{"compound": "clean Al(111)", "system": "ordered monolayer of the alcohol C12H26O (R-OH → RO* + ½ H2, R = dodecyl), packing density 4.15 molecules/nm², 2 per supercell", "method": "rev-vdW-DF2", "remark": "not checked against measurements; a thicker slab binds a little more weakly", "reaction energy per molecule (from the uncoated surface and the gas, negative if favourable) [eV]": -2.10, "reaction energy per area (from the uncoated surface and the gas, negative if favourable) [eV/nm²]": -8.7}
{"compound": "o-hafnium oxide", "space_group": "Pca2₁, No. 29", "system": "F–Zr complex (F_O–Zr_Hf), charge 0, spin 1/2, on the O site with 3 Hf at a mean 2.10 Å, about C1 symmetry, nucleus: Hf with 7 O at 2.06 to 2.25 Å, 3.22 Å from the atom with the most spin", "method": "HSE06", "remark": "the electron may be partly the host's own", "net spin on the atom (in its Voronoi cell) [electrons]": 0.091, "net p spin on the atom (in its PAW sphere) [electrons]": 0.002, "net d spin on the atom (in its PAW sphere) [electrons]": 0.074}
{"compound": "yttrium substituting for gallium at the 180-degree domain wall on (112̄0) in wurtzite GaN", "system": "defect in the 0 charge state, armchair inversion domain wall, 1 defect/114 Å² of wall", "method": "r2SCAN on r2SCAN+rVV10 geometries", "remark": "not checked against measurements", "binding energy to the wall (positive if they attract) [eV]": 0.110, "size of its energy difference between the two domains [eV]": 0.000}
{"compound": "an O vacancy near the interface of amorphous SiO2 on amorphous InGaZnO4 (model 2)", "system": "6.6 Å into the amorphous InGaZnO4 from interface 1", "method": "TASK", "remark": "one site in one model; shallow levels aren't counted; the defect moves or rebonds away from this site; a lower structure may be missing", "stable charge across the gap of amorphous InGaZnO4 [e]": 2}
{"compound": "V_As–2F complex near the Al₂O₃/Ga-terminated GaAs(001) interface", "system": "1.7 Å deep in GaAs, from interface 1 at its cation-terminated top (001) face bordering Al₂O₃", "method": "HSE06", "remark": "one site in one model", "net spin moment (charge state 0) [μB]": 1, "largest Hirshfeld spin of one atom, on Ga (charge state 0) [μB]": 0.44}
{"compound": "initially bare GaAs(110) surface at HCl coverage of 8.9 nm⁻²", "system": "1.35 nm² slab cell", "method": "r2SCAN+rVV10", "remark": "a rebuilt layer, which a real surface needn't reach", "number of broken back bonds in the cell": 11}
{"compound": "amorphous gallium-zinc oxide (1:1 Ga:Zn)", "system": "Zn atom (neighbours O at 1.92, 1.95, 2.02 and 2.11 Å; nearest metal Ga at 2.83 Å; 3.29 Å from the defect) at an O vacancy (charge +2; the missing O was bonded to 3 Ga; nearest metals Ga at 1.8 Å, Ga at 1.8 Å, Ga at 2.3 Å, Zn at 3.3 Å and Zn at 3.4 Å)", "method": "r2SCAN", "remark": "such values missed their lab check; a learned potential made the glass; includes a lasting rearrangement of the glass", "quadrupole coupling C_Q of ⁶⁷Zn [MHz]": -20.9, "field-gradient asymmetry η": 0.62}
{"compound": "amorphous multicomponent oxide with In, Ga and Zn cations in a mole ratio of 1:2:1", "system": "O atom (neighbours Ga at 1.83 Å (which has 4 O), Ga at 1.86 Å (4 O), In at 2.14 Å (6 O)), pristine, quenched model 6", "method": "r2SCAN", "remark": "not checked against measurements; a learned potential made the glass", "initial-state O 1s binding-energy shift (relative to its element's mean in the defect-free film) [eV]": -0.26}